W₄GaS₈ [F4̄3m], (001) surface plane, slab thickness = 4.9 Å | DFT (PBE) | density of states within about 0.2 eV of the Fermi level: 0.400 states/eV per atom
WMo₂ [Cmmm], (010) surface plane, slab thickness = 20.0 Å | DFT (PBEsol) | density of states within about 0.2 eV of the Fermi level: 0.671 states/eV per atom
dinickel boride [I4/mcm], (100) surface plane, slab thickness = 7.4 Å | DFT (LDA) | density of states within about 0.2 eV of the Fermi level: 0.682 states/eV per atom
aluminum | DFT (r2SCAN) | density of states within about 0.2 eV of the Fermi level: 0.373 states/eV per atom | mean Fermi velocity: 14.92 10⁵ m/s